Calculated properties

Ir2MnSn (I4/mmm, No. 139) by r²SCAN -> volume 15 Å³/atom
NaTiCl4 (Cmcm, No. 63) by r²SCAN+rVV10 -> net spin moment 0.0 μ_B/atom
BaPb2F6 (P-62m, No. 189) by PBE0 -> net spin moment 0.0 μ_B/atom
YRhIn2 (Cmcm, No. 63) by r²SCAN -> E_f -0.7 eV per atom